{"compound": "Si dangling bond (backed by three Si) with Sb in place of the Si near the interface of SiO2 on Si0.75Ge0.25(001) strained to Si", "system": "distance from interface 2 into the Si0.75Ge0.25: 0.8 Å", "method": "HSE06", "remark": "one site in one model; not checked against measurements", "passivation reaction energy (negative if exothermic) exchanging atoms with rhombohedral Sb and Si (Fermi level at mid-gap of Si0.75Ge0.25) [eV]": -1.05}